[r2SCAN] rhombohedral Sn₃S₂Se₄ (space group R3, rhombohedral) (remark: doubtful: it includes the strain energy of another functional's geometry): formation energy = -0.44 eV/atom
[LDA] rhombohedral Ni₂STe (space group R3m, rhombohedral) (remark: doubtful: it includes the strain energy of another functional's geometry): formation energy = -0.19 eV/atom
[PBEsol] Ni2GeSi (space group P21/m): formation energy = -0.46 eV/atom
[LDA] rhombohedral V₃BiSb (space group R3̄m, rhombohedral): formation energy = 0.02 eV/atom
[PBE+D3] rhombohedral InAlO₃ (space group R3c, rhombohedral) (remark: doubtful: it includes the strain energy of another functional's geometry): formation energy = -2.28 eV/atom
[PET-OMat-S (machine-learned potential)] L21 ScCu₂In: formation energy = -0.32 eV/atom
[r²SCAN+rVV10] GeBiSbSe4 (space group R3m), sheet, 1 layer (remark: doubtful: it includes the strain energy of another functional's geometry): formation energy = -0.24 eV/atom
[MACE-MPA-0 (machine-learned potential)] orthorhombic YAl₃N₄ (space group Cmmm, orthorhombic): formation energy = -1.18 eV/atom
[PBE+D3(BJ)] monoclinic BiSb₃Te₆ (space group Cm, monoclinic): formation energy = -0.10 eV/atom
[PET-OMat-S (machine-learned potential)] trigonal Rh₃AgCu₄ (space group P3m1, trigonal): formation energy = 0.09 eV/atom
[PBE] trigonal Ga₂AlAs₂Sb (space group P3m1, trigonal): formation energy = -0.29 eV/atom
[LDA] rhombohedral LaScSb₂O₆ (space group R3m, rhombohedral) (remark: doubtful: it includes the strain energy of another functional's geometry): formation energy = -2.56 eV/atom
[MACE-MPA-0 (machine-learned potential)] LaYNb2O8 (space group C2): formation energy = -3.27 eV/atom
[AM05] Cd3ZnTe2Se2 (space group Amm2): formation energy = -0.39 eV/atom
[MS2] monoclinic LiAgBi₂I₈ (space group C2/m, monoclinic) (remark: doubtful: it includes the strain energy of another functional's geometry): formation energy = -0.64 eV/atom
[optB88-vdW] rhombohedral Ti₂Te₂P (space group R3̄m, rhombohedral): formation energy = -0.95 eV/atom
[PBE] MgGeTi2O6, sheet (remark: doubtful: it includes the strain energy of another functional's geometry): formation energy = -2.49 eV/atom
[PET-OMAD-S (machine-learned potential)] osbornite (TiN): formation energy = -1.97 eV/atom; vs experiment: formation enthalpy = -337.6 kJ/mol (osbornite, 298 K)
[MACE-MPA-0 (machine-learned potential)] monoclinic Pb₆S₅Se (space group C2/m, monoclinic): formation energy = -0.55 eV/atom
[PBEsol] monoclinic Na₃LiC₂O₆ (space group Cm, monoclinic): formation energy = -1.79 eV/atom
[PBEsol] monoclinic Al₄InP₃Sb₂ (space group Cm, monoclinic): formation energy = -0.28 eV/atom
[MACE-MPA-0+D3(BJ) (machine-learned potential)] polar orthorhombic HfO₂ (space group Pca2₁, orthorhombic): formation energy = -3.79 eV/atom; vs experiment: HfO2 (phase not stated): formation enthalpy = -1140 kJ/mol
[PBE] MgZnSi2P4 (space group P21): formation energy = -0.38 eV/atom
[PBEsol] monoclinic WMo₂ReS₈ (space group Pm, monoclinic), isolated sheet, 1L (remark: doubtful: it includes the strain energy of another functional's geometry): formation energy = -0.81 eV/atom
[PET-MAD-S 1.6 (machine-learned potential)] TiW2 (space group Fmmm): formation energy = -0.07 eV/atom
[revTPSS] monoclinic Y₂O₃ (space group P2₁/m, monoclinic) (remark: doubtful: it includes the strain energy of another functional's geometry): formation energy = -3.57 eV/atom; vs experiment: Y2O3 (Ia-3): formation enthalpy = -1905.3 kJ/mol (298 K)
[PBEsol] cubic In₃GaP₄ (space group P4̄3m, cubic): formation energy = -0.24 eV/atom
[PET-OMAD-S (machine-learned potential)] orthorhombic SnSi₄C₅ (space group Imm2, orthorhombic): formation energy = -0.01 eV/atom
[PBEsol] orthorhombic TiMoSi₂ (space group Imm2, orthorhombic): formation energy = -0.47 eV/atom
[PET-OMat-S (machine-learned potential)] trigonal HfZrVN₃ (space group P3m1, trigonal): formation energy = -1.52 eV/atom
[PBE] orthorhombic TaNb₅N₆ (space group Pmm2, orthorhombic): formation energy = -1.16 eV/atom
[LDA] Si5C3Ge2 (space group Cm) (remark: doubtful: it includes the strain energy of another functional's geometry): formation energy = 0.15 eV/atom